First-principles data

crystal & symmetry & case & theory & remark & ω_max(Γ) [cm^-1] \\
\hline
AgWO3 & Pm-3m & - & optB86b-vdW & without LO-TO splitting & 637 \\
TiSe₂ & - & 2D sheet, -1% biaxial strain in its plane & PBE & without LO-TO splitting & 303 \\
AlInO₃ & P6₃/mmc & on the lattice of InGaO3 & MACE-MPA-0 (machine-learned potential) & without LO-TO splitting & 661 \\
Cu₂MgS₂Se & P3m1 & - & PET-OMAD-S (machine-learned potential) & without LO-TO splitting & 346 \\